Simulation summary

AM05 run on GaAlSb2 (space group P-4m2) finished: G_VRH = 31.49 GPa, aggregate Young's modulus Y (VRH) = 78.67 GPa, c11 = 99.48 GPa, c12 = 19.85 GPa, c13 = 37.43 GPa
PBE run on InGaAlSb3 (space group Imm2) (remark: doubtful) finished: G_VRH = 23.62 GPa, aggregate Young's modulus Y (VRH) = 59.45 GPa, isotropic Poisson ratio (VRH) = 0.259, empirical-model Hv = 3.567 GPa, isotropic aggregate V_P = 3.823 km/s, v_t (polycrystal) = 2.182 km/s
PET-MAD-S 1.6+D3(BJ) (machine-learned potential) run on BCT-zinc oxide finished: G_VRH = 32.97 GPa, aggregate Young's modulus Y (VRH) = 91.69 GPa, energy difference ΔE with respect to the zincblende phase = 29.53 meV/atom, isotropic Poisson ratio (VRH) = 0.391, isotropic aggregate V_P = 5.754 km/s, v_t (polycrystal) = 2.438 km/s [measured: ZnO (P63mc): shear modulus = 45.5 GPa (single crystal, 298 K), Young's modulus = 123 GPa (298 K, isotropic average from single-crystal elastic constants), longitudinal speed of sound = 6.4 km/s (300 K); ZnO (wurtzite, P63mc): Poisson's ratio = 0.35 (Voigt average from measured single-crystal stiffnesses), transverse speed of sound = 2945 m/s]
r2SCAN run on RuTeSe (space group Pmn21) finished: G_VRH = 79.95 GPa, aggregate Young's modulus Y (VRH) = 197.7 GPa, isotropic Poisson ratio (VRH) = 0.237, isotropic aggregate V_P = 5.316 km/s, v_t (polycrystal) = 3.123 km/s
MACE-MPA-0 (machine-learned potential) run on VNiAs2 (space group Pmn21) finished: G_VRH = 59.58 GPa, aggregate Young's modulus Y (VRH) = 151.4 GPa, isotropic Poisson ratio (VRH) = 0.271, isotropic aggregate V_P = 5.126 km/s, v_t (polycrystal) = 2.874 km/s, Debye temperature derived from elastic moduli = 386.7 K
rev-vdW-DF2 run on 2H-tungsten ditelluride finished: G_VRH = 33.20 GPa, aggregate Young's modulus Y (VRH) = 78.19 GPa, c11 = 133.9 GPa, c12 = 25.87 GPa, c13 = 11.71 GPa [measured: WTe2 (Pmn21): Young's modulus = 149.1 GPa (monolayer)]
PET-OMat-S (machine-learned potential) run on SnInAg6 (space group P4/mmm) finished: G_VRH = 13.14 GPa, aggregate Young's modulus Y (VRH) = 37.22 GPa, c11 = 81.35 GPa, c12 = 70.52 GPa, c13 = 71.18 GPa, c33 = 81.83 GPa
SevenNet-0 (machine-learned potential) run on AlBi2ScO6 (space group R3) finished: G_VRH = 50.45 GPa, aggregate Young's modulus Y (VRH) = 130.0 GPa, c11 = 206.6 GPa, c12 = 98.60 GPa, c13 = 46.07 GPa, c33 = 153.1 GPa
MACE-MPA-0+D3(BJ) (machine-learned potential) run on Ge2CO2 (space group I-4m2) finished: G_VRH = 58.38 GPa, aggregate Young's modulus Y (VRH) = 146.4 GPa, c11 = 286.9 GPa, c12 = 33.16 GPa, c13 = 60.37 GPa, c33 = 101.3 GPa
MACE-MPA-0 (machine-learned potential) run on BaNi2GaSi (space group I4mm) finished: G_VRH = 16.43 GPa, aggregate Young's modulus Y (VRH) = 44.22 GPa, c11 = 101.3 GPa, c12 = 7.06 GPa, c13 = 40.05 GPa, c33 = 54.94 GPa
r2SCAN run on CuAu-ordered InGaP2 (space group P-4m2) finished: G_VRH = 43.49 GPa, aggregate Young's modulus Y (VRH) = 109.7 GPa, c11 = 142.3 GPa, c12 = 29.08 GPa, c13 = 57.06 GPa
PBE run on barium chloride (space group P-62m) finished: G_VRH = 13.38 GPa, aggregate Young's modulus Y (VRH) = 35.37 GPa, c11 = 51.69 GPa, c12 = 29.39 GPa, c13 = 21.90 GPa